Calculated properties

compound & space group & functional & average volume per atom [Å³/atom] \\
\hline
Cu1 Ni4 Sc1 & F$\bar{4}$3m, cubic & SevenNet-l3i5 (machine-learned potential) & 12.6 \\